{"compound": "antifluorite Rb2Se", "space_group": "Fm-3m", "system": "(110) surface, 5.7 Å film", "method": "MACE-MPA-0 (machine-learned potential)", "surface energy [J/m2]": 0.18}
{"compound": "Zr6GaTe2", "space_group": "P-62m", "method": "PBEsol", "heat of formation [eV per atom]": -0.67}
{"compound": "Sb2SeTe2", "space_group": "R3m", "system": "sheet, 3 layers", "method": "PBE+D3(BJ)", "remark": "doubtful", "CBM depth below vacuum [eV]": 4.05}
{"compound": "RuNi", "space_group": "R-3m", "system": "(10-10) surface, 5.3 Å film", "method": "MACE-MPA-0 (machine-learned potential)", "surface energy [J/m2]": 2.37}
{"compound": "GaP", "space_group": "I-4m2", "system": "Zn_Ga center, +2.4% (001) epitaxial strain, dopant fraction 1/16", "method": "PBEsol+D3", "remark": "doubtful: it includes the strain energy of another functional's geometry", "substitutional energy [eV]": 0.71}
{"compound": "Al₂GaAs₃", "space_group": "Imm2", "method": "SCAN", "calculated Eg (direct) [eV]": 1.861}
{"compound": "B₆P₅N", "space_group": "Cm", "method": "PBEsol", "B0 [GPa]": 187}
{"compound": "GeSb₂SeTe₃", "space_group": "R3m", "method": "LDA", "remark": "doubtful: it includes the strain energy of another functional's geometry", "heat of formation [eV per atom]": -0.11}